Mo2O11V2 in C2
functional: r2SCAN+U
electronic permittivity: 5.32
lowest optical vibration: 67 cm⁻¹
highest vibration at Γ, with the longitudinal shift: 1073 cm⁻¹
largest principal refractive index: 2.54
largest principal Born charge of Mo: 10.41 e

F12Ga4H4N in P3m1, wavelength: 633, thickness: 10
functional: DFT-r2SCAN
contrast of the reflectance between polarisations at 633 nm: 28 points
mean absorption of a small sphere in water from 400 to 700 nm: 2.0 μm² per μm³
mean absorption of a small sphere in water from 700 to 1350 nm: 43.3 μm² per μm³
mean ε2 of the transitions between bands from 800 to 2500 nm: 4.2